Computed values

Task: estimate the r²SCAN result for a free-standing (100) nanofilm (thickness 3.07 nm) of CoSi (P213, No. 198) (56 atomic layers thick, Co/Si termination on both sides, each cut 1.32 Å above the adjacent Co/Si layer, at 300 K, current ∥ the less conductive in-plane <100> axis, atomic-sphere projection) (remark: magnetic here, unlike the bulk, perhaps spuriously; functionals differ widely on its moments).
Answer: layer-resolved ballistic conductance fraction (layer 49 from the top, Si plane) 0.3 %, layer-resolved ballistic conductance fraction (layer 50 from the top, Co plane) 7.1 %, layer-resolved ballistic conductance fraction (layer 51 from the top, Co plane) 7.6 %, layer-resolved ballistic conductance fraction (layer 52 from the top, Si plane) 0.5 %, layer-resolved ballistic conductance fraction (layer 53 from the top, Si plane) 0.3 % and layer-resolved ballistic conductance fraction (layer 54 from the top, Co plane) 8.9 %

Q: What does r²SCAN give for a free-standing 2.48 nm thick (010) film of ZrSi2 (Cmcm) (16 atomic layers, both faces Si-terminated and cut 2.14 Å above the next Zr layer, 300 K, current along [001], by projection on atomic spheres)?
A: The layer-resolved ballistic conductance fraction (layer 1 from the top, Si plane) is 15.3 %, the layer-resolved ballistic conductance fraction (layer 2 from the top, Zr plane) is 13.6 %, the layer-resolved ballistic conductance fraction (layer 3 from the top, Si plane) is 2.1 %, the layer-resolved ballistic conductance fraction (layer 4 from the top, Si plane) is 1.6 %, the layer-resolved ballistic conductance fraction (layer 5 from the top, Zr plane) is 6.9 % and the layer-resolved ballistic conductance fraction (layer 6 from the top, Si plane) is 2.4 %.

Q: What does r²SCAN give for a free-standing 3.03 nm thick (10-10) film of WC (P-6m2) (24 atomic layers, unlike faces with the top one C-terminated, 300 K, current along [0001], by projection on atomic spheres) (remark: magnetic here, unlike the bulk, perhaps spuriously; functionals differ widely on its moments; another spin state competes)?
A: The layer-resolved ballistic conductance fraction (layer 7 from the top, C plane) is 0.8 %, the layer-resolved ballistic conductance fraction (layer 8 from the top, W plane) is 4.3 %, the layer-resolved ballistic conductance fraction (layer 9 from the top, C plane) is 0.7 %, the layer-resolved ballistic conductance fraction (layer 10 from the top, W plane) is 4.2 %, the layer-resolved ballistic conductance fraction (layer 11 from the top, C plane) is 0.7 % and the layer-resolved ballistic conductance fraction (layer 12 from the top, W plane) is 4.4 %.

Q: What does r²SCAN give for a free-standing (110) nanofilm (thickness 1.3 nm) of ScAl3 (Pm-3m, No. 221) (9 atomic planes, Al termination on each side, ordered N adsorption on the top surface at 4.2 atoms nm⁻², [001] transport at 300 K, from projections onto atom-centered spheres)?
A: The proportion of the total ballistic conductance G_bal on the Al and Sc atoms of plane 6 from the top is 18.3 %, the layer-resolved ballistic conductance fraction (layer 7 from the top, Al plane) is 5.0 %, the proportion of the total ballistic conductance G_bal on the Al and Sc atoms of plane 8 from the top is 21.4 % and the layer-resolved ballistic conductance fraction (layer 9 from the top, Al plane) is 7.4 %.